Simulation summary

Compound  Symmetry  Case  Method  Result  measured
Y8AsP3Sb4  I4/mmm  -  SCAN+rVV10  DOS within ~0.4 eV of E$_F$ 0.101 states/eV per atom  -
AuCu3-type UTl$_3$  -  -  PBEsol+U  DOS within ~0.4 eV of E$_F$ 1.622 states/eV per atom; maximum site-projected spin moment 2.549 Bohr magnetons  ordered moment = 1.6 μB (AuCu3 type, for U, neutron diffraction or Mössbauer)
Ta$_3$AgAu  No. 8  -  DFT (PBEsol)  DOS within ~0.4 eV of E$_F$ 0.583 states/eV per atom; energy relative to the I4mm ordering -1.027 meV/atom  -
C$_{20}$H$_{16}$Br$_4$FeS$_8$Se$_8$  No. 2  -2.4% biaxial strain in the (010) plane  optB88-vdW  DOS within ~0.4 eV of E$_F$ 0.123 states/eV per atom; near-E$_F$ spin polarization -43.30 %; maximum site-projected spin moment 3.560 Bohr magnetons  -
ordered Hf$_{0.5}$Ti$_{0.5}$VSeTe$_3$  No. 1  on the lattice of HfTiZr2Se2Te6  HSE06+D3(BJ)  DOS within ~0.4 eV of E$_F$ 0.326 states/eV per atom; near-E$_F$ spin polarization 26.47 %; maximum site-projected spin moment 1.914 Bohr magnetons  -
FeIn$_2$SnO$_6$  No. 148  no spin  r2SCAN meta-GGA  DOS within ~0.4 eV of E$_F$ 0.639 states/eV per atom; relative energy vs. the run started from ferromagnetic order 991.3 meV per Fe atom  -
ordered Sr$_{0.25}$Ca$_{1.75}$Ni  No. 1  +3% biaxial strain in the (100) plane  DFT (PBEsol)  DOS within ~0.4 eV of E$_F$ 0.836 states/eV per atom; ΔE vs. the undeformed cell 6.904 meV/atom; mean in-plane stress (negative in compression) 1.199 GPa  -
NbMn$_8$Co$_3$  No. 156  -  DFT-LDA  DOS within ~0.4 eV of E$_F$ 1.391 states/eV per atom; near-E$_F$ spin polarization 4.68 %; maximum site-projected spin moment 1.050 Bohr magnetons  -
Cr$_4$ZrSe$_8$  No. 164  no spin  r2SCAN meta-GGA  DOS within ~0.4 eV of E$_F$ 1.188 states/eV per atom  -
FePt$_2$B  No. 62  on the lattice of FeCo2B  DFT (PBEsol)  DOS within ~0.4 eV of E$_F$ 0.728 states/eV per atom; near-E$_F$ spin polarization -16.36 %; maximum site-projected spin moment 1.213 Bohr magnetons  -
GeSi$_3$C$_3$  No. 160  -  r2SCAN meta-GGA  DOS within ~0.4 eV of E$_F$ 0.162 states/eV per atom  -
CoIr2Ni3Si6  P4mm  -  r2SCAN meta-GGA  DOS within ~0.4 eV of E$_F$ 0.480 states/eV per atom  -